Calculated properties

the bismuth neptunium oxide Bi<sub>2</sub>NpO<sub>6</sub> in Pnnm, no. 58 was studied in r2SCAN, where its saturation magnetic polarisation J<sub>s</sub> equals 0.076 T.
Na₂FeU₂(C₂O₄)₆·4H₂O in P-1, triclinic was studied in r²SCAN+U, where its saturation magnetic polarisation J<sub>s</sub> equals 0.16 T.